Computed values

Within DFT (r2SCAN), Re diffusion along the symmetrical [1-10] tilt boundary (Σ = 3, (111) boundary plane) in body-centred cubic Mo (remark: this method missed its lab check) is found to have a segregation energy referenced to the solute's lowest-energy site in bulk Mo (negative values favor segregation) of -0.47 eV.